Calculated properties

ScPt2Si [Cmcm] was studied in optB86b-vdW, where its density equals 12.10 g/cm3, its decomposition energy (negative if stable) equals -12 meV/atom and its N(EF) equals 0.29 per eV per atom.
Within r²SCAN, SrPtCd4 [P-6m2, no. 187] is found to have a density of 8.71 g/cm3, a decomposition energy (negative if stable) of 53 meV/atom, an E_coh per atom of 2.34 eV per atom and a N(EF) of 0.49 per eV per atom.
Within r²SCAN, BiMgF6 [R-3, no. 148] is found to have a density of 5.06 g/cm3, a decomposition energy (negative if stable) of 69 meV/atom and an E_coh per atom of 3.92 eV per atom.
Within r²SCAN+rVV10, Sr3Sb2Te2S4 [R-3m] is found to have a density of 4.69 g/cm3, a decomposition energy (negative if stable) of 35 meV/atom and an E_coh per atom of 4.03 eV per atom.
Mn2V3O8 [C2/m, no. 12] was studied in r²SCAN+U, where its density equals 4.55 g/cm3 and its decomposition energy (negative if stable) equals 27 meV/atom.
LaY3Sc4O12 [Pm, no. 6] was studied in r²SCAN, where its density equals 5.15 g/cm3, its decomposition energy (negative if stable) equals 20 meV/atom and its E_coh per atom equals 7.16 eV per atom.
CuMnO2 [C2/m] was studied in r²SCAN, where its density equals 5.45 g/cm3, its decomposition energy (negative if stable) equals -3 meV/atom and its E_coh per atom equals 4.71 eV per atom. Experiment gives it a density of 5380 kg/m³ (crednerite).
Within r²SCAN+rVV10, Pr3GaO6 [Cmc2_1, no. 36] is found to have a density of 6.43 g/cm3 and a decomposition energy (negative if stable) of -3 meV/atom.
Fe3CoAl4 [P4/mmm] (no spin) was studied in r²SCAN, where its density equals 6.07 g/cm3, its E_coh per atom equals 4.33 eV per atom and its N(EF) equals 1.118 per eV per atom.
AcHgTl [P63mc] was studied in GGA-PBEsol, where its density equals 11.86 g/cm3, its decomposition energy (negative if stable) equals -24 meV/atom and its N(EF) equals 0.10 per eV per atom.
Within r²SCAN, ordered CuBSe0.5S1.5 [C2, no. 5] is found to have a density of 4.57 g/cm3, a decomposition energy (negative if stable) of 21 meV/atom and an E_coh per atom of 4.32 eV per atom.
NiAuBi2 [P-3m1] was studied in DFT-LDA, where its density equals 13.13 g/cm3, its decomposition energy (negative if stable) equals -3 meV/atom and its N(EF) equals 0.46 per eV per atom.
Pa3Ru7P4 [C2/m, no. 12] was studied in r²SCAN, where its density equals 11.46 g/cm3, its decomposition energy (negative if stable) equals 19 meV/atom, its E_coh per atom equals 6.41 eV per atom and its N(EF) equals 0.58 per eV per atom.
Within GGA-PBEsol, Pd5Pt2 [C2/m] is found to have a density of 14.93 g/cm3, a decomposition energy (negative if stable) of 8 meV/atom and a N(EF) of 2.08 per eV per atom.
ThPd4 [Imma] was studied in r²SCAN, where its density equals 12.25 g/cm3, its decomposition energy (negative if stable) equals -10 meV/atom, its E_coh per atom equals 5.28 eV per atom and its N(EF) equals 0.23 per eV per atom.
PaVO5 [C2/c] was studied in r²SCAN+rVV10, where its density equals 5.37 g/cm3, its decomposition energy (negative if stable) equals 20 meV/atom and its E_coh per atom equals 6.90 eV per atom.
CoNi2Sn4 [C2/m] was studied in GGA-PBEsol, where its density equals 8.90 g/cm3, its decomposition energy (negative if stable) equals 13 meV/atom and its N(EF) equals 0.54 per eV per atom.
Within r²SCAN, TiW3 [Immm, no. 71] is found to have a density of 15.74 g/cm3, a decomposition energy (negative if stable) of 23 meV/atom, an E_coh per atom of 7.21 eV per atom and a N(EF) of 0.74 per eV per atom.
Mg2HgCdSe4 [I-42m] was studied in r²SCAN+rVV10, where its density equals 5.16 g/cm3, its decomposition energy (negative if stable) equals 23 meV/atom and its E_coh per atom equals 3.01 eV per atom.
Within r²SCAN, Fe2NiB [I-4, no. 82] is found to have a density of 7.79 g/cm3, a decomposition energy (negative if stable) of 61 meV/atom, an E_coh per atom of 5.20 eV per atom and a N(EF) of 0.60 per eV per atom.
BaAg4Ga2 [Cmmm, no. 65] was studied in r²SCAN, where its density equals 7.73 g/cm3, its decomposition energy (negative if stable) equals 25 meV/atom, its E_coh per atom equals 2.97 eV per atom and its N(EF) equals 0.37 per eV per atom.
CaCe2ThN4 [I4/mmm] was studied in r²SCAN, where its density equals 7.59 g/cm3, its decomposition energy (negative if stable) equals 34 meV/atom, its E_coh per atom equals 6.03 eV per atom and its N(EF) equals 0.68 per eV per atom.
Within vdW-DF-cx, SiS [Pnma, no. 62] is found to have a density of 2.71 g/cm3, a decomposition energy (negative if stable) of 184 meV/atom and a N(EF) of 0.04 per eV per atom. In the lab, SiS (phase not stated) shows a density of 1.85 g/cm³.
Within r²SCAN, HfN [P63/mmc] is found to have a density of 13.75 g/cm3, an E_coh per atom of 7.49 eV per atom and a N(EF) of 0.099 per eV per atom. When HfN (NaCl type, Fm-3m) is measured, the cohesive energy is 7.99 eV per atom. When HfN (cubic, Fm-3m) is measured, the density is 13.94 g/cm³ (theoretical (X-ray) density).